compound	space group	case	theory	remark	result
wurtzite AlN	P63mc	Li on Al's site next to Mg on Al's site, charge -1, spin 1, about Cs symmetry, nucleus: N with 3 Al at 1.82 to 1.85 Å and 1 Li at 1.92 Å, 3.23 Å from the atom with the most spin, mean of 2 alike	r2SCAN on HSE06 geometries	in a test radical the isotropic part was over 25% off the all-electron value	isotropic ¹⁴N hyperfine coupling a 3.72 MHz; axial ¹⁴N hyperfine coupling b (A∥ = a + 2b) 1.85 MHz
h-boron nitride	-	Si replacing B neighboring Be replacing B, at the measured lattice, charge +1, spin 1/2, about C1 symmetry, nucleus: N with 2 B at 1.45 to 1.46 Å and 1 Be at 1.58 Å, with the most spin	HSE	-	isotropic ¹⁴N hyperfine coupling a 17.7 MHz; axial ¹⁴N hyperfine coupling b (A∥ = a + 2b) 27.4 MHz; quadrupole coupling eQVzz/h of ¹⁴N 5.10 MHz; field-gradient asymmetry η 0.66; net spin on the atom (in its Voronoi cell) 0.557 electrons; net s spin on the atom (in its PAW sphere) 0.013 electrons